rev-vdW-DF2 predicts that the reaction Ni(dmap)2* → Ni(dmap)* + dmap* on Al/Ni-terminated NiAl(110) precovered with 11.0 H per nm² (1.64 nm² cell, dmap: 1-dimethylamino-2-propoxide) (remark: this method missed its lab check on clean surfaces' barriers; the barrier may be far too high, as the path may not begin at the reactant's lowest pose; the saddle has no imaginary mode on a rigid slab; the surface itself rearranges; a lower path may have been missed; DFT didn't follow the whole path) has an activation energy from the adsorbed reactant of 0.66 eV.